Task: estimate the DFT-PBEsol result for Y₂InN₃ (Pmmm, No. 47).
Answer: crystallographic density Dx 6.713 g cm⁻³, average distance from each atom to its closest neighbor 2.387 Å, a 3.399 Å, b 4.814 Å, length of lattice vector c 10.12 Å and Y–neighbour distance averaged over the 6 closest atoms 2.398 Å

Task: estimate the DFT-PBEsol result for ZnHg3Cd4Te8 (C2).
Answer: crystallographic density Dx 6.623 g cm⁻³, average distance from each atom to its closest neighbor 2.756 Å, a 9.124 Å, b 12.88 Å, length of lattice vector c 9.122 Å and conventional unit-cell parameter β 90.00 degrees

Q: What does DFT-PBE give for α-aluminum oxide?
A: The crystallographic density Dx is 3.868 g cm⁻³, the average distance from each atom to its closest neighbor is 1.874 Å, the a is 4.808 Å, the length of lattice vector c is 13.12 Å and the Al–neighbour distance averaged over the 6 closest atoms is 1.932 Å.
In experiments on Al2O3 (R-3c), the density is 3.96 g/cm³ (hexagonal close-packed oxygen (corundum)) and a = 4.76, c = 12.99 Å (sapphire).

Task: estimate the DFT-PBE result for Si4GeC3 (P-43m).
Answer: crystallographic density Dx 3.571 g cm⁻³, average distance from each atom to its closest neighbor 2.004 Å, a 4.684 Å, Ge–neighbour distance averaged over the 4 closest atoms 2.216 Å and C–neighbour distance averaged over the 4 closest atoms 1.974 Å

Task: estimate the PBE+D3(BJ) result for sulphur (S) (P3₁21, No. 152).
Answer: crystallographic density Dx 2.234 g cm⁻³, average distance from each atom to its closest neighbor 2.077 Å, a 4.326 Å, length of lattice vector c 4.410 Å and S–neighbour distance averaged over the 2 closest atoms 2.077 Å
Experimentally, S (rhombic α, Fddd) has a density of 2.07 g/cm³ (293 K).

Q: What does DFT-PBEsol give for Al₃In₅Ga₂As₁₀ (Pm, No. 6)?
A: The crystallographic density Dx is 5.049 g cm⁻³, the average distance from each atom to its closest neighbor is 2.504 Å, the a is 7.186 Å, the b is 4.168 Å, the length of lattice vector c is 17.12 Å and the conventional unit-cell parameter β is 97.94 degrees.

Task: estimate the DFT-PBEsol result for AlGaP2O8 (C2).
Answer: crystallographic density Dx 2.702 g cm⁻³, average distance from each atom to its closest neighbor 1.578 Å, a 7.106 Å, b 7.089 Å, length of lattice vector c 6.995 Å and conventional unit-cell parameter β 90.58 degrees

Q: What does DFT-r2SCAN give for AgSbTeSe (I-4m2)?
A: The crystallographic density Dx is 6.990 g cm⁻³, the average distance from each atom to its closest neighbor is 2.859 Å, the a is 5.965 Å, the length of lattice vector c is 11.65 Å, the Te–neighbour distance averaged over the 6 closest atoms is 2.991 Å and the Se–neighbour distance averaged over the 6 closest atoms is 2.929 Å.

Q: What does DFT-PBE give for Ni₆CdHg₂Pb₃ (P6̄m2, No. 187)?
A: The crystallographic density Dx is 11.19 g cm⁻³, the average distance from each atom to its closest neighbor is 2.671 Å, the a is 5.313 Å, the length of lattice vector c is 9.031 Å, the Cd–neighbour distance averaged over the 9 closest atoms is 2.838 Å and the Hg–neighbour distance averaged over the 9 closest atoms is 2.842 Å.

Task: estimate the DFT-PBEsol result for Sc₃AlInN₅ (P2/m, No. 10).
Answer: crystallographic density Dx 5.263 g cm⁻³, average distance from each atom to its closest neighbor 2.182 Å, a 5.472 Å, b 3.158 Å, length of lattice vector c 12.78 Å and conventional unit-cell parameter β 97.97 degrees

Q: What does DFT-PBE give for NaLi₃Sb₂Nb₂O₁₂ (R3, No. 146)?
A: The crystallographic density Dx is 4.954 g cm⁻³, the average distance from each atom to its closest neighbor is 2.003 Å, the a is 5.296 Å, the length of lattice vector c is 27.54 Å, the Li–neighbour distance averaged over the 3 closest atoms is 2.094 Å and the Na–neighbour distance averaged over the 3 closest atoms is 2.222 Å.

Task: estimate the DFT-PBE result for Ga₄Te₅S (P1, No. 1).
Answer: crystallographic density Dx 4.976 g cm⁻³, average distance from each atom to its closest neighbor 2.535 Å, a 7.263 Å, b 7.343 Å, length of lattice vector c 7.866 Å and S–neighbour distance averaged over the 2 closest atoms 2.393 Å